DFT results

According to SG4, a neutral Si vacancy (site 4 of 10) in GeSi₁₃C₂ in Cm (cell size N_atoms = 32) (remark: doubtful: a label or description may not fit the structure that was computed) has a near-Fermi-level density of states (DOS, window half-width ≈ 0.4 eV) of 0.164 states/eV per atom. At the PBEsol level, neutral Pt on the Al site (next to 6 Al and 8 Ni) in PtNi₅Al₆ in Pmmm (cell size N_atoms = 24) shows a near-Fermi-level density of states (DOS, window half-width ≈ 0.4 eV) of 0.480 states/eV per atom. According to HSE06, substitutional Ag on the Bi site in rhombohedral BiFeO₃ in R3c (1 out of 6) has a computed largest energy gap near the Fermi level of 1.165 eV, a computed occupied-unoccupied gap of 1.165 eV, a total magnetization of the cell of 0.000 μ_B and a largest on-site spin moment of 4.074 μ_B. According to r²SCAN+D4, neutral Zn on the Cd site in CdZn₂S₂Te in P3m1 (cell size N_atoms = 24) has a computed largest energy gap near the Fermi level of 0.704 eV and a computed occupied-unoccupied gap of 0.704 eV. According to HSE06, substitutional Rb on the Cs site in CsYbCl₃ in R3̄m (1 out of 7) (remark: doubtful: it includes the strain energy of another functional's geometry) has a substitutional energy of 0.3 eV. According to PBEsol, the (101̄0) CsCaI₃ surface in R3̄c (7.5 Å slab) has an electron affinity (EA) of 2.2 eV. At the LDA level, a neutral Al vacancy in AlBNP in Pmc2₁ (cell size N_atoms = 64) (remark: doubtful) shows a total magnetization of the cell of 0.000 μ_B and a largest on-site spin moment of 0.000 μ_B. At the LDA level, SnGe₂Te₃ in P3m1 shows a cell volume per atom of 27 Å3/atom.